crystal, space group, system, functional, result
ordered Ge0.875Si0.125, R3, -, DFT (PBE), density of states within about 0.2 eV of the Fermi level 0.160 states/eV per atom
TiVCSn, P3m1, keeping the GaVCSn lattice, revTPSS, density of states within about 0.2 eV of the Fermi level 0.875 states/eV per atom; mean Fermi velocity 1.916 10⁵ m/s